* m-HfO₂, Cu-for-Hf substitution: DD-RSH-CAM (remark: a further charge may be stable; this method missed its lab check) lower limit of the stable charge states -3 e
* rhombohedral perovskite LaAlO₃, Pt interstitial: DD-RSH-CAM (remark: a lower state may be missing; a further charge may be stable; a charge may not be stable; the carriers may be the host's own; this method missed its lab check) highest stable charge state 4 e
* alpha-Ga2O3 (space group R-3c), P on O's site, charge -1, no free-carrier scattering, 1e20 defects/cm³, averaged over directions: r²SCAN + T-matrix and Boltzmann transport (remark: this method missed its lab check on dopants that give free carriers; the defect's scattering is probably a little low) phonon thermal conductivity at 200 K 19.1 W/(m·K), phonon thermal conductivity at 400 K 9.74 W/(m·K), phonon thermal conductivity at 600 K 6.71 W/(m·K)
* single gas-phase pair of neutral Sc and Re atoms, CM-frame energies, classical scattering off the repulsive wall of the lowest electronic state found: scalar-relativistic MP2 (remark: not checked against measurements; less sure, as one determinant describes the pair poorly; far from CCSD(T), as second order isn't enough) MTCS at 100 eV 3.94 Å², MTCS at 300 eV 2.58 Å², MTCS at 1000 eV 1.48 Å², MTCS at 3000 eV 0.788 Å²